DFT results

| crystal | case | functional | remark | (+3/+2) charge transition level above the VBM of InAs [eV] |
|---|---|---|---|---|
| As monovacancy near the interface of HfO₂-capped, In-terminated InAs(001) | interface 1 (HfO₂ on the upper cation-terminated (001) face of InAs), 5.0 Å into InAs, bonded to 4 In | HISS | one site in one model; a metastable level in HSE06; the same calculation in HSE06 missed its lab check | 0.42 |